1. Ge3N8Si3 (No. 44): GGA-PBE electron effective mass 0.38 m0
2. Cd3MgO4 (No. 156): r²SCAN electron effective mass 0.14 m0
3. TiBr3Cl (C2): r²SCAN (remark: doubtful) electron effective mass 4.52 m0
4. Ag6AsPS8 (No. 6): r²SCAN electron effective mass 0.24 m0
5. CsRbSnBr4Cl2 (I-4m2): rev-vdW-DF2 electron effective mass 0.45 m0
6. AlInO3 (No. 155): GGA-PBEsol electron effective mass 0.26 m0
7. BiNaSSe (No. 109): mBJ (remark: doubtful: the k-points may have missed a band edge, or a crossing of bands) electron effective mass 0.15 m0
8. Janus SSeSn (No. 156), atomically thin sheet, 4 layers: PBE+D3 electron effective mass 0.36 m0
9. In3O6Sc (No. 146): WC electron effective mass 0.25 m0
10. CdCl2 (R-3m), sheet, 1 layer: r2SCAN+D4 electron effective mass 0.47 m0
11. GeHf2O8Sn (No. 6): GGA-PBEsol electron effective mass 0.43 m0
12. zinc zirconate (No. 161): GGA-PBEsol electron effective mass 0.49 m0
13. Ge2SSe3 (No. 1): GGA-PBE electron effective mass 0.34 m0
14. HfPtS2Se2 (No. 6), atomically thin sheet, 2 layers: r2SCAN+D3(BJ) electron effective mass 0.44 m0
15. AlGaInP3 (No. 44): PBE+D3(BJ) (remark: doubtful) electron effective mass 0.17 m0
16. ZrMo2O8 (P-3m1): PBE+D3(BJ) electron effective mass 0.84 m0
17. RbK2AgCr2O8 (P-3m1): vdW-DF-cx (remark: doubtful) electron effective mass 2.84 m0
18. Hf2O18PbSi6Sr (No. 149): LAK electron effective mass 1.42 m0
19. CCa4I2Te (No. 12): GGA-PBE electron effective mass 0.49 m0
20. GeSb2Se2Te2 (No. 160): rev-vdW-DF2 (remark: doubtful: the gap is so narrow that the bands may be inverted) electron effective mass 0.12 m0
21. IrSSb (No. 31): SCAN electron effective mass 0.50 m0
22. Hf2O8SiSn (No. 119): GGA-PBEsol electron effective mass 0.53 m0
23. Al3InGaP3As2 (Pm): GGA-PBE electron effective mass 0.15 m0
24. CaCdMgS3 (No. 189): GGA-PBE electron effective mass 0.26 m0